DFT results

r²SCAN+rVV10 predicts that the reaction BuCN → C5H8N* + H* (by C-H scission; BuCN = pentanenitrile) on clean Ru(0001) (slab cell with a surface area of 1.01 nm²) (remark: this method missed its lab check on barriers) has an activation barrier relative to the adsorbed state of 0.75 eV and an E_TS − E(separated reactants) of -1.73 eV. r²SCAN+rVV10 gives the etch step (*N)2(*NH)Si(OH) + HF(g) → (*N)(*NH)SiF(OH) + *NH (HF breaking the Si-N back bond (to *N)) on β-Si3N4(0001) with surface group densities of 6.0 nm⁻² for NH2 and 6.0 nm⁻² for NH (1.50 nm² slab model) (remark: this method missed its lab check on barriers; a higher saddle may lie on the way) an E_a (from the adsorbed state) of 1.90 eV, a relative TS energy (separated reactants = 0) of 1.16 eV and a backward barrier of 1.15 eV. r²SCAN+rVV10 gives the reaction O-H* + O-HfBr3* → (O)2HfBr2* + HBr (later ligand exchange; following O-H* + HfBr4 → O-HfBr3* + HBr; the grafted Hf is bonded to two O and one OH of the surface) on hydroxylated monoclinic HfO2(-111), with 2.3 terminal OH and 2.3 bridging OH per nm² (1.31 nm² cell) (remark: this method missed its lab check on barriers; a lower path may exist; other bonds change too; the saddle may be that of another motion) an activation energy of 2.00 eV, a backward barrier from the adsorbed products of 0.10 eV and an overall kinetic barrier for reaction and desorption (largest cumulative climb between any state and a later one) of 2.54 eV. HSE06-D3(BJ)//r²SCAN+rVV10 gives the etch step (*O)2(*SiH)SiH + H2O2(g) → (*O)2SiH(OH) + *SiH(OH) (H2O2 breaking the Si-Si dimer bond; O inserted in two of its back bonds) on Si(100)-(2×1):H with one H on each dimer atom (A = 1.18 nm² per surface cell) (remark: r2SCAN+rVV10 missed its lab check on barriers; a lower path may exist; its electronic state is in doubt) an E_a from the adsorbed state of 1.68 eV, a transition-state energy vs. reactants at infinite separation of 1.41 eV, a barrier height for the reverse reaction of 7.26 eV and a highest overall barrier between any state and a later state on the energy profile of 1.68 eV. HSE06-D3(BJ)//r²SCAN+rVV10 predicts that the reaction Al(CH3)3(g) + H* → Al(CH3)2* + CH4(g) (exchange with a surface group; the two bonds swap partners) at a surface Si atom at a step's edge on H-terminated 4H-SiC(000-1) with bilayer steps (lateral cell area of 2.62 nm²) (remark: not checked against measurements) has an E_a from the adsorbed state of 1.83 eV, a saddle-point energy relative to the separated reactants of 0.95 eV, a backward barrier from the adsorbed products of 1.47 eV and an overall kinetic barrier for reaction and desorption (largest cumulative climb between any state and a later one) of 1.83 eV. HSE06-D3(BJ)//r²SCAN+rVV10 gives the etch step (*O)Si(CH3)3 + HCl(g) → *OH + SiCl(CH3)3(g) (HCl breaking the last Si-O back bond) on α-cristobalite SiO2(101) with surface densities of 2.4 × 10^14 cm⁻² OSiMe3 and 2.4 × 10^14 cm⁻² OH (A = 1.63 nm² per surface cell) (remark: r2SCAN+rVV10 missed its lab check on barriers) an E_a from the adsorbed state of 1.77 eV, a transition-state energy vs. reactants at infinite separation of 1.28 eV and a backward barrier from the adsorbed product state of 1.79 eV. HSE06-D3(BJ)//r²SCAN+rVV10 gives the reaction H* + H* → H2(g) (recombinative desorption) at the two atoms of one dimer (Si-H and Si-H) on otherwise clean pseudomorphic Si0.25Ge0.75(001)-2×1 on Si (−3.0% in-plane strain) (lateral cell area of 2.36 nm²) (remark: r2SCAN+rVV10 missed its lab check on barriers; one random arrangement of the alloy) an activation energy of 2.42 eV and a backward barrier from the adsorbed products of 0.57 eV. rev-vdW-DF2//r²SCAN+rVV10 gives the reaction Si2Cl6 → SiCl3* + SiCl3* (dissociative adsorption; SiCl3 = trichlorosilyl) on bare TiN film surface, (100) orientation (lateral cell area of 1.16 nm²) (remark: r2SCAN+rVV10 missed its lab check on barriers) an E_a from the adsorbed state of 0.51 eV, a saddle-point energy relative to the separated reactants of -2.32 eV and a reverse activation barrier E_a(rev) of 0.38 eV. HSE06-D3(BJ)//r²SCAN+rVV10 gives the reaction Hf(NEtMe)4 → Hf(NEtMe)3* + NEtMe* (dissociative adsorption) on pristine wurtzite ZnO(10-10) (lateral cell area of 1.34 nm²) (remark: r2SCAN+rVV10 missed its lab check on barriers; a higher saddle may lie on the way; a lower path may exist; crowded by its periodic images; other bonds change too; the saddle covers only a later part of the step) an E_a from the adsorbed state of 0.76 eV, a saddle-point energy relative to the separated reactants of -3.22 eV and a backward barrier from an intermediate of 0.50 eV. HSE06-D3(BJ)//r²SCAN+rVV10 gives the etch step (*Ge)2(*SiCl)GeCl + HCl(g) → (*Ge)(*SiCl)GeCl2 + *GeH (HCl breaking the Ge-Ge back bond) on dimerized Si0.5Ge0.5(100)-(2×1) with all dimer atoms singly capped by chlorine (Ge site, nearest neighbors before the step: Cl 2.16 Å, Ge 2.44 Å, Ge 2.45 Å, Si 2.47 Å, bond broken: 2.45 Å, cell area: 1.22 nm²) (remark: r2SCAN+rVV10 missed its lab check on barriers; a lower path may exist; one random arrangement of the alloy) an E_a (from the adsorbed state) of 1.86 eV, a relative TS energy (separated reactants = 0) of 1.69 eV, a backward barrier of 1.29 eV and an overall barrier height (largest energy of any state relative to any preceding state) of 1.86 eV. HSE06-D3(BJ)//r²SCAN+rVV10 gives the reaction AsH3(g) + H* → AsH2* + H2(g) (exchange with a surface group; the molecule's H atom bonds to the surface group's H atom, and the rest of the molecule stays on the surface) at a surface P atom on H-covered, 2×2-reconstructed GaP(001) surface (one H adsorbed on each dimer, 1.18 nm² slab cell) (remark: not checked against measurements) an E_a from the adsorbed state of 1.42 eV, a saddle-point energy relative to the separated reactants of 1.02 eV, a backward barrier from the adsorbed products of 0.75 eV and an overall kinetic barrier for reaction and desorption (largest cumulative climb between any state and a later one) of 1.42 eV. r²SCAN+rVV10 predicts that the etch step *ReF3 + *F → ReF4(g) (the Re is an adatom, and takes F from the terrace) on Re(0001) with 3.8 F per nm² on its terrace (1.05 nm² cell) (remark: not checked against measurements; a structure isn't fully relaxed; the path was followed in a higher electronic state) has an activation energy barrier, intermediate as reference of 0.81 eV and a backward barrier from the adsorbed product state of 0.49 eV.